| formula | space group | functional | remark | maximum polar-mode LO frequency ωLO [cm-1] |
|---|---|---|---|---|
| K₄(CO₃)₂·3H₂O | C2/c, No. 15 | r2SCAN and r2SCAN+rVV10 | - | 3391 |
| CdMoO2(PO4) | P21/c | r2SCAN+U and HSE06 | - | 1180 |
| cubic monocalcium silicate perovskite | Pm3̄m, No. 221 | r2SCAN | - | 900 |
| CdCsSe₃Tb | Cmcm, No. 63 | r2SCAN and r2SCAN+rVV10 | - | 220 |
| Mg2ZnTeO6 | R3 | r2SCAN | - | 749 |
| F₂O₄V₃ | Pmn2₁, No. 31 | PBEsol+U | - | 692 |
| Cu₂S₄TiZn | I4̄2m, No. 121 | r2SCAN | - | 440 |
| trisodium hexachlororhodate | P3̄1c, No. 163 | r2SCAN | - | 325 |
| O₁₀P₂Sn₅ | P1̄, No. 2 | r2SCAN | - | 1107 |
| BaCuS₃Sm | Cmcm, No. 63 | r2SCAN | - | 317 |
| CdS₂Zn | Pna2₁, No. 33 | r2SCAN | - | 331 |
| CrInSe₃ | Pnma, No. 62 | r2SCAN+rVV10 and PBEsol+U | - | 280 |
| NaS₇SiSm₃ | P6₃, No. 173 | r2SCAN | - | 570 |
| CaO₆SnY₂ | R3, No. 146 | r2SCAN | - | 642 |
| alpha-BeH2 | Ibam | r2SCAN | - | 2085 |
| CrFeMgO₄ | P4₁22, No. 91 | r2SCAN+U and HSE06 | - | 706 |
| strontium bismuth niobium oxide | Cmc2₁, No. 36 | r2SCAN | - | 885 |
| F₆InVZn | C2, No. 5 | r2SCAN+U and HSE06 | - | 581 |
| Ag₃KS₂ | Fd3̄m, No. 227 | r2SCAN | has imaginary modes | 318 |
| cesium cadmium orthophosphate | P2₁, No. 4 | r2SCAN | - | 1091 |
| CuAu-ordered InAlAs2 | P-4m2 | r2SCAN and r2SCAN+rVV10 | - | 371 |
| CuMoF6 | P-1 | PBEsol+U | - | 665 |
| monoclinic yttrium oxytungstate | - | r2SCAN | - | 857 |
| CuK₂Se₄Ta | Fddd, No. 70 | r2SCAN and r2SCAN+rVV10 | - | 298 |